TaVW (No. 129) by r2SCAN -> density ρ 14.62 g cm⁻³, formation energy with respect to competing phases 126 meV per atom, cohesive energy (E$_{coh}$) 6.89 eV/atom, electronic density of states at the Fermi level N(E$_{F}$) 0.99 per eV per atom
Au$_{2}$(SeO$_{3}$)$_{2}$(SeO$_{4}$) (No. 36) by derived from HSE06, and from the study of doping limits (r2SCAN+rVV10, against HSE06's band edges) -> Fermi energy range ΔE$_{F}$ between the two doping limits 3.09 eV
Ba2La2MgTi3O12 (R-3m) by DD-RSH-CAM with spin-orbit coupling -> calculated bandgap difference (lowest direct − fundamental, DD-RSH-CAM) 0.00 eV
Sc$_{5}$Zr$_{3}$N$_{8}$ (No. 166) by r2SCAN -> modulus of rigidity 173 GPa, Young's modulus E 416 GPa